Computed values

Calculations on a 2D slab of uranium difluoride dioxide in R-3m (2 layers) with HISS+SOC yield an IP of 11.03 eV.
With PBEsol, we obtain for YCoRuGe2(100) in I-4m2 (4.0 Å film) (remark: doubtful) a largest local spin magnetic moment μ_spin of 0.665 μ_B.